Calculated properties

α-cristobalite SiO<sub>2</sub>(101) surface with 4.9 single silanol groups per nm², C atom (in C9H17HfN2O3; bonded to H, O and 2 C; one of 2 alike) of the adsorbed product of the step O-Hf(C5H5)(NMe2)2* + O3 → O-Hf(NMe2)2(C5H5O3)* (earlier: HfCp(NMe2)3 binds at O-H and loses NMe2 as HNMe2), coverage 0.61 per nm² / PBEsol ΔSCF on r2SCAN+rVV10 geometries (remark: not checked against measurements; the product may have lower forms) / C 1s ΔBE relative to C bound to H, 2 C and Hf in gaseous CpHf[N(CH3)2]3: 1.65 eV
pristine Ru(0001), C atom (in C5H5Ru; bonded to H, 2 C and Ru; one of 5 alike) of the adsorbed product of the step RuCp2 → Ru(C5H5)* + C5H5*, coverage 0.99 per nm² / RPBE ΔSCF on r2SCAN+rVV10 geometries (remark: not checked against measurements; the product may have lower forms) / C 1s XPS chemical shift vs. C bonded to H, 2 C and Ru in RuCp2 vapor with the work function of the adsorbate-free surface added: -0.64 eV